## SrCoRuGe<sub>2</sub> [No. 119], iridium substituting for cobalt, 1-in-5 replacement
r2SCAN meta-GGA results
electronic DOS in a window of about ±0.4 eV centered on the Fermi energy: 0.471 states/eV per atom

## Ti2IrRhCo2Al2 [P-4m2], neutral Al-on-Co antisite (site 1 of 2), 32-atom cell
HSE06 hybrid DFT results
electronic DOS in a window of about ±0.4 eV centered on the Fermi energy: 0.241 states/eV per atom
spin polarization P close to the Fermi level: 95.01 %
net μ<sub>spin</sub> per cell: 8 μ_B
maximum spin magnetic moment on a single atom: 1.648 μ_B

## NaO(010) slab [No. 71], film 14.5 angstroms in thickness
HSE06 hybrid DFT results
calculated band-gap energy: 3.01 eV

## Ba<sub>2</sub>SbSnP(100) slab [No. 11], film 7.4 angstroms in thickness
HSE06 hybrid DFT results
ionization potential (IP): 3.10 eV

## Sc<sub>5</sub>Ga<sub>2</sub>N<sub>7</sub>(100) slab [No. 12], film 9.8 angstroms in thickness
HSE06 hybrid DFT results
average nearest-neighbor distance: 2.046 Å
separation of the film's two opposite outermost atomic planes: 10.10 Å
separation of the closest pair of atoms: 1.948 Å

## ScZn<sub>3</sub>GaO<sub>6</sub> [No. 160], neutral oxygen vacancy (site 1 of 6), 33-atom supercell, elemental reference states
DFT-LDA results
remark: doubtful: it includes the strain energy of another functional's geometry
ΔE<sub>f</sub>: 4.54 eV

## KCdFBr<sub>2</sub> [No. 11]
SevenNet-0+D3(BJ) (machine-learned potential) results
modulus of rigidity (Hill average): 3.97 GPa
E<sub>Hill</sub>: 10.94 GPa
highest zone-center phonon frequency of the computed cell: 338.7 cm^-1
Poisson's ratio (Hill): 0.376
longitudinal sound speed in the polycrystalline material: 2.260 km s⁻¹
polycrystalline transverse sound velocity: 1.008 km s⁻¹

## ordered TaSe<sub>1.25</sub>S<sub>0.75</sub> [No. 8]
r2SCAN meta-GGA results
remark: doubtful: it includes the strain energy of another functional's geometry
formation energy referenced to the R-3m phases of TaSe<sub>2</sub> and TaS<sub>2</sub>: 0.019 meV/atom

## BaSr<sub>2</sub>AlO<sub>4</sub>F [No. 140], germanium substituting for aluminum, 1-in-4 replacement
DD-r²SCANH results
calculated widest DOS gap near the Fermi level E<sub>F</sub>: 4.093 eV
calculated energy gap between occupied and unoccupied states: 2.564 eV
net μ<sub>spin</sub> per cell: 1 μ_B
maximum spin magnetic moment on a single atom: 0.190 μ_B

## Au<sub>2</sub>Al, slab cut parallel to the (110) plane, thickness of about 10 Å, with substitution of the outermost Au by Hg
GGA-PBEsol results
workfunction: 4.61 eV

## Ta<sub>10</sub>IrPd [No. 2]
rVV10 results
remark: doubtful: it includes the strain energy of another functional's geometry
ΔH<sub>f</sub>: -0.18 eV atom⁻¹

## LiAuC2 [P-6m2], (11-20) surface, 5.6 Å film
DFT-LDA results
calculated smallest valence-to-conduction band gap at the same k-point: 1.591 eV

## Pt<sub>5</sub>Pd [No. 123]
GGA-PBEsol results
volume: 14.9 Å³ per atom

## Pd<sub>2</sub>SnP [No. 62], arsenic substituting for phosphorus, 1-in-8 replacement
r2SCAN meta-GGA results
cell parameter a: 13.83 Å
lattice constant b: 3.749 Å
c: 5.523 Å
mean dopant–neighbour distance over the 6 closest atoms: 2.566 Å
atomic volume change ΔΩ/Ω<sub>0</sub>: 0.652 %

## SrAu2Zn2 [I4/mmm], (100) surface, 8.4 Å film
r²SCAN+D3(BJ) results
E<sub>surf</sub>: 1.12 J m⁻²

## Ag<sub>5</sub>In<sub>4</sub>(001) slab [No. 2], film 8.8 angstroms in thickness
r2SCAN meta-GGA results
workfunction: 4.15 eV